DFT results

Within DFT-r2SCAN, ordered Mg0.5Cd0.5Se0.5S0.5 (Cm) is found to have a static dielectric constant κ of 7.8.
Within MACE-MPA-0 (machine-learned potential), C3GeO16Si4 (C2) is found to have a Hill shear modulus of 51.29 GPa, a modulus of elasticity (Hill average) of 108.2 GPa, an ω_max(Γ) of the simulation cell of 1153 1/cm and an excess enthalpy over a mechanical mixture of C2221 GeSiO4 and C2221 CSiO4 of 28.43 meV atom⁻¹.
Within WC, ordered In0.6Ga0.4As (11-20) (Cm) (6.3-Å-thick slab) is found to have an EA of 4.51 eV.
Measurements on MgSiO3 (enstatite, Pbca) find a band gap of 8.8 eV (300 K, normal-incidence specular reflectance). Within HSEsol, akimotoite (MgSiO3) (R-3) is found to have a theoretical smallest direct gap of 8.448 eV.
The (11-20) surface of InBP2 (R3m) (5.5 Å film) was studied in vdW-DF-cx, where its surface energy equals 0.40 J/m2.
Hg2ZnS2Se (P3m1) was studied in MACE-MPA-0+D3(BJ) (machine-learned potential), where its average volume per atom equals 24.9 Å^3/atom.
The (11-20) surface of CuPt-ordered InGaP2 (R3m) (8.1 Å film) was studied in DFT (LDA) (remark: doubtful: it includes the strain energy of another functional's geometry), where its surface energy equals 0.80 J/m2.
Al6As4PSb (010) (Cm) (18.4-Å-thick slab) was studied in PBEsol+D3(BJ), where its EA equals 4.44 eV.
A neutral Sn antisite on the Si site (SnSi) in ordered Sn0.5Ge0.25Si0.25 (R3m) (28-atom simulation cell) was studied in PBE+D3(BJ), where its theoretical ε(lowest unoccupied) − ε(highest occupied) equals 0.021 eV.
CHf5N4 (110) (I4/m) (15.3-Å-thick slab) was studied in DFT-PBE, where its mean NN distance equals 2.206 angstrom, its height difference between the highest and lowest nuclei in the film equals 14.24 angstrom and its minimum distance between any two atoms equals 2.068 angstrom.
The (0001) surface of D019 YAl3 (P63/mmc) (4.6 Å film) was studied in DFT-PBEsol, where its work function Φ equals 3.67 eV.
Ca2HfO6Sn (P2_1/c) was studied in DFT (LDA), where its average distance from Sn to its 6 nearest neighbors equals 2.055 angstrom and its average distance from Hf to its 6 nearest neighbors equals 2.052 angstrom.
Within DFT-PBE, Nb on the Ta site (NbTa) in tantalum disilicide (TaSi2) (P3_112) (substitution level 1/9) (remark: doubtful: it includes the strain energy of another functional's geometry) is found to have a substitutional energy of -0.26 eV.
Within DFT-PBE, ordered Hf0.2Zr0.4Ti0.4N (I4/mmm) is found to have a lattice parameter a of 3.158 angstrom, a c of 22.40 angstrom, a volumetric mass density of 7.831 g/cm3, a mean NN distance of 2.202 angstrom and a minimum distance between any two atoms of 2.192 angstrom.
Within DFT-PBEsol, Pb on the Bi site (PbBi) (site 2 of 2) in a sheet of Bi2InSbTe6 (substitution level 1/4) (remark: doubtful) is found to have a substitutional energy of 0.31 eV.
Within PBE+D3(BJ), Se on the As site (SeAs) in indium arsenide (InAs) (substitution level 1/16) is found to have a theoretical ε(lowest unoccupied) − ε(highest occupied) of 0.000 eV.
N5Nb4 (I4/m) was studied in DFT-PBE, where its formation energy from the elements equals -1.08 eV per atom.
A sheet of zirconium triselenide (ZrSe3) (P2_1/m) (1-layer slab) was studied in DFT (LDA) (remark: doubtful: it includes the strain energy of another functional's geometry), where its formation energy from the elements equals -1.06 eV per atom.
Within HSE06@PBE, ordered ZnSe0.5S0.5 (Pmn2_1) is found to have a theoretical band gap E_g of 2.70 eV.
Pt3Th (P6_3/mmc) was studied in r2SCAN+SOC, where its formation energy from the elements equals -1.11 eV per atom.
Within rev-vdW-DF2, the (100) surface of Si3CGe2 (I-4m2) (7.2 Å film) (remark: doubtful: it includes the strain energy of another functional's geometry) is found to have a surface energy of 1.09 J/m2.
Within DFT (LDA), a neutral P vacancy in In2PAs (P-4m2) (32-atom cell, from the pure elements) is found to have a defect formation energy of 2.64 eV.
Within MACE-MPA-0 (machine-learned potential), Ge substituting for In in Ga2InN3 (P3m1) (1 in 4) is found to have a substitutional energy of -0.82 eV.
Within PBE+D4, the (11-20) surface of wurtzite BP (P63mc) (11.2 Å film) is found to have an EA of 4.58 eV.